Simulation summary

* Bi diffusion along the coincidence interface of Rh(111) with Al-terminated α-Al2O3(0001), matched at 3:1 surface cells, rotated by 30°, Al2O3 strained by -2.2% and -2.2%: RPBE (remark: the same calculation in r2SCAN missed its lab check; an idealized interface; the cell's two interfaces act on each other across the thin layer) Bi_Rh–V_Rh pair migration barrier along [-101] 1.87 eV, Bi_Rh–V_Rh pair migration barrier along [1-21] 1.87 eV